ωB97M-V//r2SCAN+rVV10 with a CCSD(T) cluster correction run on 2×1-reconstructed Ge(100) with each dimer atom terminated by one H, reaction Ge-H* + BCl3 → Ge-Cl* + BHCl2 (ligand's swap with surface hydrogen), 1.28 nm² surface cell (remark: not checked against measurements) finished: activation energy from the adsorbed state = 0.54 eV, apparent barrier referenced to separated reactants = 0.30 eV, backward barrier from the adsorbed products = 0.69 eV, energetic span δE, max(E_j − E_i) with state j after state i, desorption included = 0.54 eV
HSE06-D3(BJ)//r2SCAN+rVV10 run on amorphous SiO2 with 4.1 F per nm², ligand transfer F* + AlH(CH3)2 → H* + AlF(CH3)2, which hands H to a top Si atom (originally bonded to 3 O and 1 F), 1.45 nm² cell (remark: r2SCAN+rVV10 missed its lab check on barriers; a higher saddle may lie on the way; one patch of a glass that a learned potential made; the surface is metastable, as it has a lower form) finished: activation energy from the adsorbed state = 0.40 eV, energy of the TS referenced to the separated reactants = -0.32 eV, backward barrier from the adsorbed product state = 0.45 eV, highest overall barrier between any state and a later state, with the desorption step counted = 0.40 eV
RPBE//r2SCAN+rVV10 run on otherwise adsorbate-free InAs(110) surface, reaction C2H5* → H* + C2H4(g) (β-hydride elimination; the group's β H atom goes to a surface As atom that is three or more bonds from its site) at two bonded surface atoms (In-C2H5 and bare As), 1.57 nm² surface cell (remark: not checked against measurements) finished: activation barrier, largest rise from a minimum to a saddle = 1.40 eV, backward barrier from the adsorbed products = 0.77 eV
rev-vdW-DF2//r2SCAN+rVV10 run on Si0.5Ge0.5(100)-(2×1), with one Cl on each dimer atom, etch step (*Ge)GeCl3 + *Si-Cl → *Ge-*Si + GeCl4(g), where the two that stay were already bonded before the step (GeCl4 leaving, with a neighbour's Cl; once the site has reacted with 2 HCl), at the Ge that starts bonded to Cl at 2.15, Cl at 2.15, Cl at 2.16 and Ge at 2.49 Å, whose 2.49 Å bond breaks, 1.22 nm² cell (remark: r2SCAN+rVV10 missed its lab check on barriers; includes the strain of a crowded layer; one random arrangement of the alloy) finished: forward barrier height ΔE‡ = 1.28 eV
PBE0-D3(BJ) on r2SCAN+rVV10 geometries run on Si₂N₂O in the amorphous state, reaction Si-O + H2S → Si-SH + H-O of one molecule with one Si-O bond, attack at the Si of one SiO1N3 unit, 1.64 Å bond taken as typical, leaving O shared by 2 Si with a bridging angle of 114° (remark: barely checked against measurements; a learned potential made the glass; other bonds change too; probably about 0.2 eV too low, to judge by coupled cluster on molecules; the highest of 2 saddles; includes the molecule's move from another atom, where it may react more easily; the attacked bond doesn't fully break) finished: E_a (from the molecule's lowest state next to the bond) = 2.10 eV
rev-vdW-DF2//r2SCAN+rVV10 run on Ge(001)-2x1:H, reaction Ge2H6(g) + H* → GeH3* + GeH4(g) (exchange with a surface group; the molecule's Ge atom gives one of its own H atoms to the leaving group, and takes the surface's) at a surface Sn atom next to Ge, 2.56 nm² surface cell (remark: not checked against measurements; a lower path may exist) finished: activation energy from the adsorbed state = 1.42 eV, apparent barrier referenced to separated reactants = 1.11 eV, energetic span δE, max(E_j − E_i) with state j after state i, desorption included = 1.42 eV
HSE06-D3(BJ)//r2SCAN+rVV10 run on bare InP(110) surface, etch step PF3(g) → F (on 1 In) + PF2 (on 1 P) (PF3 breaking its P-F bond), 1.47 nm² surface cell (remark: not checked against measurements; the saddle may be that of another motion) finished: activation energy from the adsorbed state = 0.56 eV, energy of the TS referenced to the separated reactants = 0.05 eV, transition-state energy relative to the final state, E_TS − E_FS = 0.22 eV, overall barrier height, max(E_j − E_i) for state j after state i = 0.56 eV
rev-vdW-DF2//r2SCAN+rVV10 run on β-Si3N4(0001) with 6.0 Cl and 6.0 NH per nm², etch step (*N)2(*NH)SiCl + HF(g) + H2O(g) → (*N)2(*NH)SiF + HCl(g) + H2O(g) (HF replacing Cl, with H2O as the proton's relay), 1.50 nm² cell (remark: r2SCAN+rVV10 missed its lab check on barriers) finished: activation energy from the adsorbed state = 1.26 eV, ΔE‡ measured from the separated reactants = 0.61 eV, backward barrier from the surface-bound products = 1.78 eV, maximum energy increase from any state to any later state along the reaction path, counting desorption = 1.26 eV
HSE06-D3(BJ)//r2SCAN+rVV10 run on bare (100) surface of MgO, etch step CF4(g) → CF3 (on 1 Mg and 1 O) + F (on 1 Mg), with the surface's Mg-O parted (CF4 breaking its C-F bond), 1.41 nm² surface cell (remark: not checked against measurements; a lower path may exist) finished: activation energy from the adsorbed state = 2.58 eV, ΔE‡ measured from the separated reactants = 2.34 eV, back-reaction barrier = 2.86 eV, E_a,overall (largest value of later-state energy minus earlier-state energy) = 2.58 eV
RPBE//r2SCAN+rVV10 run on OH-functionalized amorphous InGaZnO₄ (6.9 groups/nm²), reaction O-InEt2* + H2O → O-InEt(OH)* + C2H6 (co-reactant's ligand exchange; following O-H* + InEt3 → O-InEt2* + C2H6; the grafted In is bonded to two O of the surface), 1.16 nm² supercell (remark: r2SCAN+rVV10 missed its lab check on barriers; one patch of a glass that a learned potential made; other bonds change too; the barrier may be largely the molecule's release from another site) finished: activation energy from the adsorbed state = 1.44 eV, E(TS) − E(separated reactants) = 1.15 eV, backward activation energy from the adsorbed product complex = 1.28 eV
RPBE//r2SCAN+rVV10 run on hydroxylated monoclinic HfO2(-111), with 2.3 terminal OH and 2.3 bridging OH per nm², reaction O-AlMe(OiPr)* + H2O → O-Al(OH)(OiPr)* + CH4 (co-reactant's ligand exchange; following O-H* + AlMe2(OiPr) → O-AlMe(OiPr)* + CH4; the grafted Al is bonded to one O and one OH of the surface), 1.31 nm² cell (remark: r2SCAN+rVV10 missed its lab check on barriers; a higher saddle may lie on the way; the barrier may be largely the molecule's release from another site) finished: activation energy from the adsorbed state = 1.87 eV, apparent barrier referenced to separated reactants = 1.18 eV, backward barrier from the adsorbed products = 2.18 eV
RPBE//r2SCAN+rVV10 run on ZnF2(110) with one added ZnF2 unit, ligand transfer F* + TiCl4 → Cl* + TiFCl3, which hands Cl to the added Zn atom (originally bonded to 5 F), 1.65 nm² cell (remark: r2SCAN+rVV10 missed its lab check on barriers; a higher saddle may lie on the way; a lower path may exist; the saddle may be that of another motion) finished: activation energy from the adsorbed state = -0.01 eV, energy of the TS referenced to the separated reactants = -0.49 eV, backward barrier from the adsorbed product state = -0.02 eV